r2SCAN+rVV10 predicts that an inhibitor layer of (dimethylamino)dimethyl(3,3,3-trifluoropropyl)silane (bound by SiMe2(C2H4CF3)(NMe2) + H* → SiC5H10F3* + C2H7N) on SiOCH model surface of methylated a-SiO2 (2.8 Si-CH3/nm², 1.4 OH/nm²) (1.45 nm² periodic slab model) (remark: this method missed its lab check on layers' densities and losses; another form might fill its gaps; one patch of a glass that a learned potential made; the slab may have a lower form) has a saturation coverage (until sites run out or further molecules gain over 0.5 eV less than the first) of 0.7 molecules per nm².

RPBE//r2SCAN+rVV10 predicts that an inhibitor layer of (dimethylamino)trimethylsilane (bound by SiMe3(NMe2) → SiC5H14N* + ½ H2) on pristine Cu(110) (1.08 nm² periodic slab model) (remark: r2SCAN+rVV10 missed its lab check on layers' densities and losses) has a saturation coverage (until sites run out or further molecules gain over 0.5 eV less than the first) of 1.9 molecules per nm².